{"formula": "Ga2GeO5", "sg": "P2_1/c", "xc": "r2SCAN+rVV10", "magnetic moment [μ_B/atom]": 0.00}
{"formula": "Li2SnF6", "sg": "P-31m", "xc": "r2SCAN+rVV10", "rigidity modulus [GPa]": 45, "elastic modulus (E) [GPa]": 111}
{"formula": "TmNiSn", "sg": "Pnma", "xc": "r2SCAN+rVV10", "rigidity modulus [GPa]": 48.6, "elastic modulus (E) [GPa]": 127}
{"formula": "half-Heusler LiMgAs", "xc": "derived from r2SCAN and from the RPA on the volume (on r2SCAN's orbitals)", "contraction due to the RPA correction [%]": -0.5}
{"formula": "MnFe4", "sg": "Fmmm", "case": "(015) surface", "xc": "r2SCAN", "E_surf [J m⁻²]": 2.06}
{"formula": "Sr2SnS4", "sg": "Ama2", "xc": "r2SCAN+rVV10", "magnetic moment [μ_B/atom]": 0.00}
{"formula": "CeZnSn", "sg": "P6_3/mmc", "xc": "r2SCAN", "density ρ [g cm⁻³]": 7.03, "E_hull (compound itself excluded from the hull) [meV/atom]": -85, "cohesive energy (E_coh) [eV per atom]": 3.60, "total density of states (TDOS) at EF [per eV per atom]": 0.12}
{"formula": "Ti3SbN", "sg": "Pm-3m", "case": "(310) surface", "xc": "r2SCAN", "E_surf [J m⁻²]": 1.43}
{"formula": "monoclinic aluminum niobate", "xc": "HSE06", "computed Eg^dir [eV]": 4.91}
{"formula": "Y2PtSi2", "sg": "C2/m", "xc": "r2SCAN", "magnetic moment [μ_B/atom]": 0.10}
{"formula": "Cu3MgV4O14", "sg": "P1", "case": "pair: Cu Mg", "xc": "PET-OMATPES, in a cluster expansion on structures that the potential relaxed and DFT didn't", "remark": "not scaled to DFT", "fractional antisite occupancy at 1000 K from a cluster expansion fitted to a machine-learning interatomic potential and scaled to DFT [%]": 75, "E_ord (MLIP-CE, scaled to DFT) [meV/atom]": 0.0}
{"formula": "Zr3Zn11", "sg": "Immm", "case": "(130) surface", "xc": "r2SCAN", "E_surf [J m⁻²]": 1.51}
{"formula": "TlV4O8", "sg": "Cm", "xc": "r2SCAN+U", "rigidity modulus [GPa]": 58, "elastic modulus (E) [GPa]": 154}
{"formula": "RbCu2I3", "sg": "Cmcm", "xc": "HSE06", "computed bandgap energy [eV]": 3.59}
{"formula": "sodium hexafluorophosphate (NaPF6)", "sg": "Fm-3m", "case": "(100) surface", "xc": "r2SCAN+rVV10", "ionization potential [eV]": 9.81}
{"formula": "Ba2Mn2O5", "sg": "Imma", "xc": "r2SCAN", "computed bandgap energy [eV]": 0.00}
{"formula": "BaCdS2", "sg": "Pnma", "case": "(001) surface", "xc": "r2SCAN", "E_surf [J m⁻²]": 0.54}
{"formula": "Ti5S4", "sg": "I4/m", "xc": "r2SCAN", "magnetic moment [μ_B/atom]": 0.00}
{"formula": "Hf2AlSi2", "sg": "Pbam", "xc": "r2SCAN", "bulk modulus B [GPa]": 143}
{"formula": "Mn2FeTaO6", "sg": "R3", "xc": "r2SCAN+U", "volume [Å3/atom]": 11.3}
{"formula": "tetrasulfur dinitride (S4N2)", "sg": "P4_2nm", "xc": "r2SCAN", "heat of formation [eV per atom]": 0.45}
{"formula": "AgTi3Se6", "sg": "R-3", "xc": "PBEsol", "magnetic moment [μ_B/atom]": 0.00}
{"formula": "Sc6Co2Sn", "sg": "Immm", "xc": "r2SCAN", "bulk modulus B [GPa]": 78}
{"formula": "ThGeTe", "sg": "I4/mmm", "xc": "r2SCAN", "computed bandgap energy [eV]": 0.00}